DFT results

Cl–Si(100)(2×1) with one Si–Cl bond per dimer atom, surface Si atom (bonded to Cl and 2 Si, and to C of the adsorbate; 1.9 Å below the adsorbate-free surface's top heavy atom; one of 2 alike) beside reacted CF2 (inserted into a surface Si-Si bond), adsorbed at an areal density of 0.85/nm² by r2SCAN ΔSCF on r2SCAN+rVV10 geometries (remark: other products may be lower) → core-level Si 2p3/2 binding energy (from the vacuum level of the adsorbate-free surface, calibrated to one measured line) 105.89 eV, core-level Si 2p3/2 binding-energy shift (relative to the substrate's own line) 0.97 eV, initial-state part of the Si 2p3/2 shift (relative to the substrate's own line) 0.52 eV, final-state (screening) part of the Si 2p3/2 shift (relative to the substrate's own line) 0.45 eV